Computed values

r2SCAN+rVV10 run on SiMe4 adsorbed on α-cristobalite SiO2(101) with 2.4 OSiMe3 and 2.4 OH per nm², 0.61 intact molecules per nm² (remark: not checked against measurements; distant slab atoms move, so it may depend on the cell's size; one of several forms of this termination) finished: adsorption energy, negative when adsorption is favourable = -0.35 eV
r2SCAN on r2SCAN+rVV10 geometries run on uncovered (111) face of copper, F atom (in F3S, which has no bond to the surface; bonded to S; one of 3 alike) of reacted SF6 (split into F3S (with no bond to the surface) and 3 × F (on Cu)), adsorption density 1.14 nm⁻² (remark: other products may be lower; a charge-transfer final state, so the main line may lie higher) finished: net Bader charge of the core-ionized fluorine atom, core-hole charge included = 0.01 e, increase in the adsorbate's Bader electron population with the core hole (an overestimate of the charge transfer) = 0.70
r²SCAN run on amorphous In-Zn oxide (In:Zn = 1:3), O atom (bonded to 2 In and 2 Zn; to 3 In and 1 Zn without the defect; 2.83 Å from the defect) at an O vacancy (charge +2; the missing O was bonded to 2 In and 2 Zn; nearest metals In at 1.6 Å, Zn at 2.8 Å, In at 2.8 Å, Zn at 3.2 Å and Zn at 3.2 Å) (remark: such values missed their lab check; a learned potential made the glass; includes a lasting rearrangement of the glass) finished: C_Q(¹⁷O) = 2.36 MHz, η (EFG) = 0.20
r2SCAN+rVV10 run on hydroxylated α-Al2O3(0001) surface with 15.3 bridging OH groups per nm², gain peak (mostly the O-H stretch of weakly hydrogen-bonded OH bonded to two Al) in the infrared difference spectrum (after less before, reacting groups only, field normal to the surface, 20 cm-1 line width) of the step O-H* + SiH2Cl2 → O-SiH2Cl* + HCl, A_cell = 1.4 nm² (remark: such values missed their lab check in r2SCAN+rVV10; the product may have lower forms) finished: vibrational frequency in the harmonic approximation = 3795 cm^-1